{"formula": "MgZnSc4Se8", "sg": "F-43m", "xc": "DFT (PBE)", "remark": "doubtful: it includes the strain energy of another functional's geometry", "energy of mixing from MgSc2Se4 and ZnSc2Se4 in the I41/amd structure [meV/atom]": 1.366}